DFT results

Formula  Space group  System  Functional  Remark  Mean phonon-defect scattering rate (2 THz) [ns⁻¹]  Mean phonon-defect scattering rate (3 THz) [ns⁻¹]  Mean phonon-defect scattering rate (4 THz) [ns⁻¹]  Mean phonon-defect scattering rate (6 THz) [ns⁻¹]  Mean phonon-defect scattering rate (8 THz) [ns⁻¹]  Mean phonon-defect scattering rate (12 THz) [ns⁻¹]
α-Al2O3  R-3c  cobalt at an interstitial site (Co_i), defect conc. 1E20/cm3, q = +1, 2 unpaired e⁻, excl. free-carrier scattering  r2SCAN + T-matrix and Boltzmann transport  this method missed its lab check on dopants that give free carriers; the defect's scattering is probably a little low; leaves out scattering by the defect's spin or reorientation  1.1  6.7  32  200  140  150